two-atom system of uncharged Pd and Sb in free space, lowest electronic state found, head-on collision, vs. center-of-mass energy
functional: scalar-relativistic PBE0
remark: not checked against measurements
distance of closest approach at 1 eV: 1.966 Å
distance of closest approach at 3 eV: 1.871 Å
distance of closest approach at 10 eV: 1.694 Å
distance of closest approach at 30 eV: 1.481 Å
distance of closest approach at 100 eV: 1.222 Å
distance of closest approach at 300 eV: 0.970 Å

β-Si3N4(0001) with 6.0 OH and 6.0 NH per nm², surface O atom (bonded to H and Si; accepting an H bond from N, donating an H bond to N; level with the surface's top heavy atom; one of 9 alike)
functional: HSE06 ΔSCF on r2SCAN+rVV10 geometries
remark: its lab check passed, but had no case like this; the surface is metastable, as it has a lower form
EB(O 1s) (E_vac = 0, calibrated to one experimental line): 537.83 eV

gas-phase reaction CH3CH2SH + Si(O)(OSiH3)3 → CH3CHSH + Si(OH)(OSiH3)3, second reactant: a molecular model of a non-bridging oxygen, which is an Si-O radical; surface modeled: silica
functional: ωB97M-V//ωB97X-D3(BJ)
remark: not checked against measurements
298 K reaction enthalpy: -117.2 kJ mol⁻¹
reaction Gibbs energy ΔrG at 100 °C and 1 bar: -118.5 kJ mol⁻¹
reaction Gibbs energy ΔrG at 200 °C and 1 bar: -119.4 kJ mol⁻¹
reaction Gibbs energy ΔrG at 300 °C and 1 bar: -120.5 kJ mol⁻¹
reaction Gibbs energy ΔrG at 400 °C and 1 bar: -121.8 kJ mol⁻¹

bare Mo(110) surface, In atom (bonded to 4 Mo of the surface) of reacted InCl3 (split into In (on Mo) and 3 × Cl (on Mo)), surface coverage 0.89 nm⁻²
functional: PBEsol ΔSCF on r2SCAN+rVV10 geometries
remark: its lab check passed, but had no case like this; its calibration, in a metal, may not carry over; other products may be lower
Fermi-referenced In 3d5/2 XPS binding energy calibrated to a single measured peak: 443.34 eV

amorphous InGaZnO₄ (6.9 OH/nm²), etch step HCl(g) → Cl (on 1 Ga) + H (on 1 O) (HCl splitting its H-Cl bond, starting over Zn and O), periodic surface cell, 1.16 nm² in area
functional: HSE06-D3(BJ)//r2SCAN+rVV10
remark: not checked against measurements; one patch of a glass that a learned potential made; other bonds change too; the surface is metastable, as it has a lower form
energy of reaction ΔEr for the same dissociation to the most energetically favorable product found (referenced to separated reactants, bonding not necessarily as written): -1.82 eV

atomic H adsorbed on Si-terminated tetragonal MoSi2(112) precovered with 7.3 H per nm², slab area 1.24 × 10⁻¹⁴ cm² per cell
functional: r2SCAN+rVV10//rev-vdW-DF2
remark: the same calculation in rev-vdW-DF2 missed its lab check on clean surfaces
formation energy referenced to gas-phase H₂: -0.35 eV
coverage-induced change in adsorption energy from the clean surface (positive if weaker): 0.28 eV

cubic scandium trialuminide (Pm3̄m), Ru diffusing by the vacancy mechanism, Al sublattice, paired with V_Al, rich limits at the elemental references or the onset of spontaneous vacancy formation, other compounds not considered
functional: PBEsol on r2SCAN geometries
remark: the same calculation in r2SCAN missed its lab check; diffusion in real samples may be far faster
activation energy for diffusion including vacancy formation in the aluminum-rich limit: 3.60 eV
activation energy for diffusion including vacancy formation in the scandium-rich limit: 2.97 eV

bixbyite yttria, Znᵢ defect, at the chemical-potential limit giving the lowest formation energy, Δμ(Zn) = 0 eV (elemental reference)
functional: r2SCAN with HSE06 band edges
remark: a lower state may be missing; the guest may have taken a host atom's site; not checked against measurements
formation energy E_f of the defect with charge -2 for a Fermi level at the top of the valence band: 14.47 eV

α-quartz silicon dioxide (P3₂21), Re_{Si} defect, lowest-energy configuration for each charge state
functional: DFT-r2SCAN
remark: the supercell may bias an open shell's anisotropy; not checked against measurements
lowest principal elastic dipole moment at charge 0 (positive sign: defect expands the lattice): -0.2 eV
second-largest principal component of the elastic dipole tensor for charge state 0 (positive if the defect expands the lattice): 3.4 eV
P1 in the 0 charge state (elastic dipole principal values ordered P1 ≥ P2 ≥ P3, positive for dilatation of the crystal): 7.3 eV

an isolated pair of neutral Co and Cu atoms, lowest electronic state found, head-on collision, by centre-of-mass energy
functional: scalar-relativistic CCSD(T)
remark: not checked against measurements; less sure, as one determinant describes the pair poorly
distance of closest approach at 10 eV: 1.427 Å
distance of closest approach at 100 eV: 0.956 Å
distance of closest approach at 300 eV: 0.736 Å

cubic nickel monoaluminide (Pm3̄m), off-center F_Ni
functional: r2SCAN + defect scattering theory
remark: not checked against measurements
residual resistivity increase per at.% of defects, dilute limit: 10.7 μΩ cm per at.%

amorphous In-Ga oxide (In:Ga = 2:1), O atom (neighbours Ga at 1.87 Å (which has 5 O), Ga at 1.99 Å (5 O), In at 2.08 Å (6 O); 2.54 Å from the defect) at interstitial H (charge -1; as H on metal; nearest metals In at 1.9 Å, In at 1.9 Å, Ga at 2.5 Å, Ga at 2.6 Å and In at 3.2 Å)
functional: LAK on r2SCAN geometries
remark: such values missed their lab check; a learned potential made the glass; usually not the lowest form at this charge; includes a lasting rearrangement of the glass
electric quadrupole coupling constant C_Q of the O-17 nucleus: 4.77 MHz
electric field gradient asymmetry parameter: 0.53

monoclinic zirconium dioxide, Cr_{Zr} defect, net magnetization 0 μB (q = +2), 1 μB (q = +1)
functional: DD-r2SCAN + one-dimensional multiphonon theory with HSE06 coupling
remark: the same atoms are lower as another defect; the spin is unsure; a lower electronic state was found; the host also self-traps holes; such values missed their lab check badly, and real capture can be far faster
σp (direct multiphonon, 300 K, q = +1): 2.5e-19 cm²

hydroxylated alpha-Al₂O₃ (0001) surface with 15.3 bridging OH groups per square nanometre, reaction (O)2AlMe* + H2O → (O)2Al(OH)* + CH4 (co-reactant's ligand exchange; following O-H* + AlMe3 → O-AlMe2* + CH4 and then O-H* + O-AlMe2* → (O)2AlMe* + CH4; the grafted Al is bonded to one Al, two O and one OH of the surface), slab model with a 1.37 nm² lateral cell
functional: ωB97M-V//r2SCAN+rVV10
remark: not checked against measurements
precursor-state adsorption energy before reaction (negative = bound): -0.63 eV
reaction energy ΔE, separated reactants → separated products: -0.85 eV
E(separated products, best site found) − E(separated reactants): -1.36 eV
E_rxn with the gaseous product still adsorbed, relative to the separated reactants: -1.03 eV
ΔE_des of the gaseous product: 0.18 eV

monoclinic hafnia, Oᵢ–Oᵢ, in the q = -2 charge state
functional: DFT-r2SCAN
mean QTAIM charge q(O) of 2 atoms 3.0 Å from the centre of the defect: -1.33 e
q_Bader(O) for one atom 3.1 Å from the defect center: -1.28 e
q_Bader(O) for one atom 3.3 Å from the defect center: -1.36 e
q_Bader(O) for one atom 3.5 Å from the defect center: -1.36 e

O vacancy in the vicinity of the a-In₃GaZn₂O₈/a-Al₂O₃ interface, 0.6 Å into the amorphous In3GaZn2O8 from interface 2, total charge +2, reaction: H in the O vacancy + H on a nearby anion → the vacancy + H2
functional: DFT-HSE06
remark: one path at one site in one model; the end is hardly a minimum; the reactants have a lower arrangement; not checked against measurements
energy of reaction (final minus initial state): 1.15 eV

diamond cubic Si (Fd-3m), Ge on Si's site next to interstitial Cl, charge +1, atom: Si with 1 Cl at 2.14 Å, 2 Si at 2.30 to 2.37 Å and 1 Ge at 2.37 Å, 2.1 Å from the defect
functional: PBEsol ΔSCF on r2SCAN geometries
remark: such values missed their lab check; one k-point can split like atoms by about 0.3 eV; the frozen core may make Si's shifts 10 to 20% too large
Si 2p binding energy shift with respect to the pristine bulk: 0.94 eV

bare TiN(100), reaction Ru(EtCp)2 → C14H17Ru* + H* (by C-H scission, on the surface's metal atoms; Ru(EtCp)2 = bis(ethylcyclopentadienyl)ruthenium) at a full inhibitor layer of N,N-dimethylaniline (bound by PhNMe2 → C8H10N* + ½ H2; 2.2 per nm²), less one molecule per cell,, 1.78 nm² cell, gas at 10 Pa
functional: transition-state theory on optB88-vdW//r2SCAN+rVV10
remark: not checked against measurements; a higher saddle may lie on the way; an unconfirmed saddle; its electronic state is in doubt; with estimated vibrations
Arrhenius Ea of the reaction from the adsorbed state at 250 °C: 2.52 eV
log10 k_fwd (k_fwd in s⁻¹, adsorbed reactant) at 250 °C: -10.8
log kb (base 10, backward reaction, s⁻¹) at 250 °C: 6.9
log10 of the reaction probability per surface collision at 250 °C: -14.9

gas-phase dissociative ionization e⁻ + SiH2MeCl → SiH2Cl⁺ + CH3 + 2 e⁻
functional: ωB97M-V//ωB97X-D3(BJ)
remark: not checked against measurements
thermochemical threshold at 0 K: 11.69 eV

aluminum nitride, Ni_{Al} defect, net magnetization 2 μB (q = -1), 1 μB (q = -2)
functional: HISS
remark: this method missed its lab check
(2-/-) CTL above the VBM: 5.25 eV
(2-/-) CTL below the CBM: 1.37 eV

SiH3(NMe2) adsorbed on bare anatase TiO2(101), coverage 0.86 per nm², intact
functional: r2SCAN+rVV10
energy cost of deforming the surface to its adsorbed geometry: 0.27 eV
adsorbate strain energy (distortion/interaction analysis): 0.20 eV
adsorbate-surface interaction energy E_int at the adsorbed geometry: -1.64 eV
dispersion component of the adsorption energy from the nonlocal correlation functional: -0.40 eV

pristine Ru(0001), reaction RuO4 → RuO3* + O* at a full inhibitor layer of ethanethiol (bound by EtSH → C2H5S* + ½ H2; 6.3 per nm²), less one molecule per cell,, 1.57 nm² periodic slab, gas held at 10 Pa
functional: transition-state theory on optB88-vdW//r2SCAN+rVV10
remark: not checked against measurements; an unconfirmed saddle; its electronic state is in doubt; the inhibitors move aside, over an unknown barrier; with estimated vibrations
log10 of net reaction events per site per second at 150 °C, disregarding competing reactions: 4.3
log10 of net reaction events per site per second at 250 °C, disregarding competing reactions: 4.2
log10 of net reaction events per site per second at 350 °C, disregarding competing reactions: 4.1

β-gallium(III) oxide (C2/m), P_{O} defect, threefold-coordinated O site with two tetrahedral Ga neighbors, -1 charge state, P displaced off-site, free-carrier scattering neglected, defect concentration 1×10²⁰ cm⁻³, directionally averaged
functional: PBEsol (partly with r2SCAN force constants) + T-matrix and Boltzmann transport
remark: the same calculation in r2SCAN missed its lab check on dopants that give free carriers; the defect's scattering is probably a little low; probably a little high, from the phonon mesh
lattice thermal conductivity reduction at 300 K: 22 %
extra thermal resistivity at T = 300 K: 17 m K/kW

single H atom on a freestanding 1H-WS₂ monolayer with one S vacancy in the top surface, where it lands from above
functional: r2SCAN+rVV10
height above the sheet's mid-plane: 0.99 Å
Bader charge q on the H atom: -0.41 e
magnetic moment in the PAW sphere of H: 0.00 μB
distance d(H–W) from the guest H to the sheet's closest W: 1.93 Å
largest shift in position of a sheet atom: 0.12 Å
net spin magnetisation: 1 μB